Calculated properties

## Ga3Cd2CoHo (P-4m2, no. 115)
MACE-MPA-0 (machine-learned potential) results
isotropic shear modulus μ (Hill approximation): 38.26 GPa
polycrystalline Young's modulus (Hill): 97.97 GPa
C11: 120.5 GPa
C12: 51.55 GPa
C13: 54.03 GPa
C33: 109.1 GPa

## In3Co (P6_3/mmc, no. 194)
GGA-PBEsol results
isotropic shear modulus μ (Hill approximation): 5.44 GPa
polycrystalline Young's modulus (Hill): 15.74 GPa
C11: 46.39 GPa
C12: 44.67 GPa
C13: 41.31 GPa
C33: 145.5 GPa